First-principles data

crystal	space group	system	functional	remark	result
elementary step Ir(CH2CHCH2)* + * → Ir(CH2CHCH)* + H* on Ir(100)	-	-	r2SCAN+rVV10//rev-vdW-DF2	the same calculation in rev-vdW-DF2 missed its lab check	activation barrier from the adsorbed reactant 0.26 eV
indium gallium zinc oxide	R3m, No. 160	Na on the In site, ordered model, neutral, 1e20 defects/cm³, averaged over directions	r2SCAN + T-matrix and Boltzmann transport	this method missed its lab check; the real, disordered material conducts heat much less well; probably a little high, from the phonon mesh	reduction of the lattice thermal conductivity at 300 K 33 %; added thermal resistivity at 300 K 21 m K/kW
clean m-HfO2(-111)	-	As atom (bonded to 3 H, and to Hf of the surface) of intact adsorbed AsH3, coverage 0.76 per nm²	r2SCAN ΔSCF on r2SCAN+rVV10 geometries	its lab check passed, but had no case like this; its calibration, in a metal, may not carry over	core-level As 3d5/2 binding energy (from the vacuum level of the adsorbate-free surface, calibrated to one measured line) 48.55 eV
wurtzite ZnO	P63mc	Os on Zn's site, charge +1, spin 3/2, about Cs symmetry	PBEsol on HSE06 geometries	the ground state is unsure	net spin on all the O atoms 0.84 electrons; net spin on all the Os atoms 1.96 electrons; net spin on all the Zn atoms 0.19 electrons
HfO2/SiO2 on Si(110)	-	Si dangling bond (backed by three Si, a centre of the Pb family) with added H near the interface, 0.6 Å into the Si from interface 4, the lower (110) face of Si against SiO2	HSE06	one site in one model; shallow levels aren't counted; a lower structure may be missing	stable charge across the gap of Si 0.00 e
amorphous In-Zn oxide (In:Zn = 5:1)	-	O atom (bonded to 3 In at 2.06 to 2.15 Å), defect-free, quenched sample 7	HSE06 on r2SCAN geometries	such values missed their lab check; a learned potential made the glass	quadrupole coupling C_Q of ¹⁷O 5.55 MHz
the reaction Al(acac)I2* → AlI2* + acac* on Al-terminated Ni2Al3(10-11)	-	acac: acetylacetonate	optB88-vdW//rev-vdW-DF2	this method puts whole depositions too far uphill	reaction energy (each species adsorbed separately) 0.05 eV
Al(C2H5)2(hfac) adsorbed on Al/Cu-terminated θ-CuAl2(101)	-	hfac: hexafluoroacetylacetonate	r2SCAN+rVV10//rev-vdW-DF2	the same calculation in rev-vdW-DF2 missed its lab check on binding energies	harmonic free energy of adsorption at 10 Pa (200 °C) -0.51 eV; harmonic free energy of adsorption at 10 Pa (300 °C) -0.18 eV; harmonic free energy of adsorption at 10 Pa (400 °C) 0.15 eV